Compound & Method & Remark & Minimum energy thermochemically required for the reaction at 0 K [eV] \\
\hline
gas-phase reaction e + (LiCl)2 → e + LiCl⁺ + LiCl⁻ & PBE0-D3(BJ)//ωB97X-D3(BJ) & not checked against measurements & 11.16 \\